First-principles data

optB86b-vdW predicts that MnNi3Se4 (P-43m, cubic) (remark: doubtful: the average over energy may be far from the value at the Fermi level itself, and can even change the other way) has a N(E) within ~0.4 eV of E_F of 0.651 states/eV per atom. SOGGA predicts that a copper atom occupying a magnesium lattice site in MgIn8 (I4/mmm, tetragonal) (site fraction 1/4) has a N(E) within ~0.4 eV of E_F of 0.455 states/eV per atom. r²SCAN+SOC predicts that a strontium atom occupying a lanthanum lattice site (3-fold site) in La7Pt2Te2 (Imm2, orthorhombic) (site fraction 1/21) has a N(E) within ~0.4 eV of E_F of 0.974 states/eV per atom. SOGGA predicts that Ti3Fe8Pt (P3m1, trigonal) (remark: doubtful) has a N(E) within ~0.4 eV of E_F of 1.142 states/eV per atom, an electron spin polarization in an energy window around E_F of -17.33 % and a largest local spin magnetic moment μ_spin of 2.047 μB. DFT-r2SCAN gives Ag substituting for Fe in Fe3Ge (Pm-3m) (1 in 24) a N(E) within ~0.4 eV of E_F of 0.539 states/eV per atom, an electron spin polarization in an energy window around E_F of -5.12 %, a net spin magnetisation per cell of 56.91 μB and a largest local spin magnetic moment μ_spin of 2.624 μB. r²SCAN+D3(BJ)-ATM predicts that YCu6O8 (Fm-3m, cubic) has a N(E) within ~0.4 eV of E_F of 0.432 states/eV per atom. r²SCAN+SOC predicts that HfTa2C2 (Immm, orthorhombic) has a N(E) within ~0.4 eV of E_F of 0.289 states/eV per atom. DFT-r2SCAN predicts that TaCo7 (Fm-3m) has a N(E) within ~0.4 eV of E_F of 0.753 states/eV per atom, an electron spin polarization in an energy window around E_F of -69.48 % and a largest local spin magnetic moment μ_spin of 2.086 μB. HSE12s predicts that Co2Ag2Cu3 (Cm, monoclinic) has a N(E) within ~0.4 eV of E_F of 0.224 states/eV per atom. DFT-PBEsol predicts that a titanium atom occupying an yttrium lattice site in YNiIn (P31m, trigonal) (site fraction 1/9) has a N(E) within ~0.4 eV of E_F of 0.696 states/eV per atom. optB88-vdW predicts that a neutral copper-on-magnesium antisite defect (13-fold site) in Mg4IrCu (P4/mmm, tetragonal) (24-site supercell) has a N(E) within ~0.4 eV of E_F of 0.311 states/eV per atom. GAM predicts that a gallium atom occupying a titanium lattice site in ZrTiSe4 (P2/m, monoclinic) (site fraction 1/4) has a N(E) within ~0.4 eV of E_F of 0.270 states/eV per atom.